Calculated properties

| Compound | Symmetry | System | Theory | Result |
|---|---|---|---|---|
| sulvanite-type Cu3TaS4 | P-43m | Cl substituting for S, 12.5% Cl | DFT-PBEsol | unit cell dimension a 5.449 Å; mean dopant-site bond length (CN = 4) 2.762 Å; atomic volume change ΔΩ/Ω_0 0.677 % |
| Mg3Sb2As2P2 | Cmm2 | - | DFT-PBEsol | unit cell dimension a 8.672 Å; cell parameter along the b axis 8.838 Å; c 6.220 Å |
| K2 Nb1 O6 Ta1 | No. 225 | Mg substitutional on K (Mg_K), substituted fraction x = 1/6 | DFT-PBE | unit cell dimension a 8.036 Å; mean dopant-site bond length (CN = 12) 2.771 Å; atomic volume change ΔΩ/Ω_0 -0.692 % |
| In2Ga4P5As | Pm | - | DFT-PBEsol | unit cell dimension a 6.895 Å; cell parameter along the b axis 3.964 Å; c 9.740 Å; conventional unit-cell parameter β 90.17 degrees |